First-principles data

Q: What does r2SCAN+rVV10 give for Na11Si6As5Te22 (#5)?
A: The volume is 29.9 Å³/atom.